[r²SCAN] La2TiVN5 (Cmc21), (100) surface, ending in La2TiVN5 over La2TiVN5: outward relaxation of surface La atoms relative to the slab center = -0.05 Å, outward relaxation of surface Ti atoms relative to the slab center = -0.59 Å, outward relaxation of surface V atoms relative to the slab center = -0.05 Å
[HSE06] GaP, O–vacancy complex (O_P–V_P) (remark: the host may rearrange around O_P–v_P(0); O_P–v_P can rearrange into a lower defect): metastable (+/0) CTL above the VBM = 0.67 eV, metastable (+/0) CTL below the CBM = 1.57 eV
[r²SCAN] HfZr5C6 (C2/m), (131) surface, ending in HfZr5C6 over HfZr5C6: workfunction = 4.06 eV
[HSE06] La3ZnAlS7 (P63), Si on Al's site (remark: further charges may be stable): (+/−) CTL above the VBM = 2.80 eV, (+/−) CTL below the CBM = 0.51 eV